Simulation summary

## ordered TiSbTe₀.₇₅Se₀.₂₅ (No. 5)
PET-MAD-S 1.6 (machine-learned potential) results
Hill shear modulus: 39.51 GPa
E_VRH: 100.5 GPa
maximum phonon frequency at Γ (simulation cell): 275.5 cm-1
TiSbTe–TiSbSe mixing energy (Immm endmembers as reference): 8.947 meV/atom
ν_VRH: 0.272
longitudinal wave velocity of the polycrystalline aggregate: 4.289 km s⁻¹

## NaCa₃Ta₄N₈ (No. 166)
r²SCAN results
ρ_calc: 8.478 g cm⁻³
avg. NN distance r_NN: 2.223 angstrom
cell parameter a: 6.298 angstrom
unit-cell edge length c: 16.75 angstrom
Ca–neighbour distance averaged over the 6 closest atoms: 2.434 angstrom
Na–neighbour distance averaged over the 6 closest atoms: 2.450 angstrom

## Ti2Te (I4/mmm), neutral Ti vacancy, 27-atom cell
PBEsol+DMFT results
maximum long-time d-shell magnetic moment in the paramagnetic phase: 0.275 μ_B
largest unscreened (instantaneous) d-shell local moment: 1.696 μ_B

## CaPbSn₂Te₂S₂ (No. 74)
MACE-MPA-0 (machine-learned potential) results
atomic volume: 30.1 Å3/atom

## NiAl₇ (No. 225), Zn replacing Al (Zn_Al) (next to 12 Al), sublattice concentration 1/28
HSE06 results
ΔE_sub: 0.28 eV

## In3GaV4O16 (C2)
PET-MAD-S 1.6+D3(BJ) (machine-learned potential) results
maximum phonon frequency at Γ (simulation cell): 831.0 cm-1
InVO₄–GaVO₄ mixing energy (P2/c endmembers as reference): 11.16 meV/atom

## Fe₂Pd₆Ag (No. 12), (100) surface, 8.1-Å-thick slab
r²SCAN results
work function Φ: 4.47 eV

## MgWRh₂ (No. 123), (110) surface, 8.1-Å-thick slab
LDA results
work function Φ: 4.80 eV